diamond cubic Si (Fd3̄m), Nbᵢ center, charge +1, spin 1, about C3v symmetry, nucleus: Nb with 10 Si at 2.44 to 2.81 Å, part of the defect and with the most spin
functional: DD-PBE0 on HSE06 geometries
remark: sensitive to the k-mesh
Voronoi spin population of the atom: 0.693 electrons

4H-SiC, Hᵢ–Va_C center, 4H polytype, charge 0, spin 1/2, on the quasi-cubic site of C, about Cs symmetry, nucleus: Si with 1 H at 1.56 Å and 3 C at 1.86 to 1.88 Å, 3.26 Å from the atom with the most spin
functional: HSE06
Voronoi spin population of the atom: 0.118 electrons
s-orbital spin population in the atom's PAW sphere: 0.018 electrons
l = 1 component of the spin population in the atom's PAW sphere: 0.066 electrons
integrated d spin density inside the atomic PAW sphere: 0.004 electrons

orthorhombic HfO₂ (Pca2₁), C_O center, charge +1, spin 1/2, on the O site with 4 Hf at a mean 2.18 Å, about C1 symmetry, nucleus: Hf with 7 O at 2.04 to 2.25 Å, 4.52 Å from the atom with the most spin
functional: HSE06
remark: the electron may be partly the host's own
Voronoi spin population of the atom: 0.005 electrons
l = 1 component of the spin population in the atom's PAW sphere: 0.001 electrons
integrated d spin density inside the atomic PAW sphere: 0.005 electrons

quartz (SiO₂) (P3₂21), Y_Si center, charge 0, spin 1/2, about C1 symmetry, nucleus: Si with 4 O at 1.60 to 1.61 Å, 3.53 Å from the atom with the most spin
functional: DD-PBE0 on HSE06 geometries
Voronoi spin population of the atom: 0.000 electrons

beta-Si₃N₄ (P6₃/m), Nᵢ center, charge +2, spin 1/2, about Cs symmetry, nucleus: Si with 4 N at 1.68 to 1.94 Å, 2.48 Å from the atom with the most spin
functional: DD-PBE0 on HSE06 geometries
Voronoi spin population of the atom: 0.031 electrons